First-principles data

1. CrCS in Pmn21, -0.8% biaxial strain in the (001) plane: PBEsol cell length a 2.866 Å, lattice constant b 5.181 Å, unit-cell parameter c 4.293 Å, mass per unit volume 5.004 g/cm3, mean distance to the closest neighbouring atom 1.797 Å, shortest S nearest-neighbour distance 1.715 Å
2. ZrSSe in P3m1: PBE+D3(BJ) Voigt–Reuss–Hill shear modulus 26.83 GPa, E_Hill 65.13 GPa, C11 123.3 GPa, C12 25.22 GPa, C13 9.44 GPa